Simulation summary

- La2 Pt3 Sb1 (space group #69): r²SCAN formation energy from the elements -1.17 eV/atom
- Mg1 Pd5 Y2 Zn2 (space group #127): r²SCAN formation energy from the elements -0.72 eV/atom
- Ba2 O6 Y1 Zr1 (space group #225): r²SCAN formation energy from the elements -3.27 eV/atom
- As3 Ba1 Hf1 Zn1 (space group #11): r2SCAN+rVV10 formation energy from the elements -0.94 eV/atom
- Ni3AgN (space group Pm-3m): r²SCAN formation energy from the elements 0.01 eV/atom
- Ag2 Au1 Ba1 Br8 (space group #2): r2SCAN+rVV10 formation energy from the elements -0.81 eV/atom
- Ir1 P1 Y1 (space group #198): r²SCAN formation energy from the elements -1.36 eV/atom
- Ge1 Mg5 Pt4 (space group #123): r²SCAN formation energy from the elements -0.72 eV/atom
- C₉H₃F₅O₂ (space group #2): r2SCAN+rVV10 formation energy from the elements -0.71 eV/atom
- Ba1 Pt1 Zn3 (space group #74): r²SCAN formation energy from the elements -0.52 eV/atom
- F8 Hg1 Rb3 Tl3 (space group #166): r²SCAN formation energy from the elements -2.21 eV/atom
- ordered SrNi₂Sb₁.₅As₀.₅ (space group #115): r²SCAN formation energy from the elements -0.59 eV/atom